DFT results

formula & symmetry & case & functional & remark & result \\
\hline
hexagonal ZrAgAl & P-6m2 & [0001] axis strained uniaxially by -0.75% & DFT (r2SCAN) & without LO-TO splitting & highest zone-center phonon 309 cm⁻¹ \\
tetragonal Ti2CoAl3 & P4/mmm & - & r2SCAN+SOC & - & density of states within about 0.2 eV of the Fermi level 0.722 states/eV per atom \\
ZrS2 & P63mc & +3% uniaxial strain along [11-20] & rVV10 & - & volume 23.7 Å³ per atom \\
orthorhombic CsKPdCl4 & Pmmm & biaxially strained by +1.5% in the (001) plane & DFT (r2SCAN) & - & longest distance from Pd to its first shell of neighbours 2.323 Å; strain normal to the (001) plane -0.877 % \\